* hübnerite (manganese(II) tungstate), start: HSE06: spin-polarised G₀W₀@HSE06 (with r2SCAN+U's spin-orbit coupling added) band gap by G0W0 from HSE06 with spin-orbit coupling 3.94 eV, splitting of the conduction edge between the spins by G0W0 from HSE06 with spin-orbit coupling 0.00 eV, margin from the conduction edge up to the lowest empty d level by G0W0 from HSE06 with spin-orbit coupling 0.00 eV